## La3SrTe4(110) slab in Cmmm, terminated by half a layer of SrLa over 2 Te
r2SCAN+rVV10 results
Sr surface-atom displacement along the outward normal, referenced to the slab center: -0.14 Å
La surface-atom displacement along the outward normal, referenced to the slab center: -0.57 Å

## TaYbSr2O6(10-1) slab in P2_1/c, terminated by O over O and O
r²SCAN results
O surface-atom displacement along the outward normal, referenced to the slab center: -0.36 Å

## Ca2YIrO6 in P21/c, (10-1) surface, ending in O over O, O and Ca
r²SCAN results
O surface-atom displacement along the outward normal, referenced to the slab center: -0.28 Å

## BiCa2(110) slab in I4/mmm, terminated by half a layer of Ca over CaBi
r2SCAN+rVV10 results
Ca surface-atom displacement along the outward normal, referenced to the slab center: -0.14 Å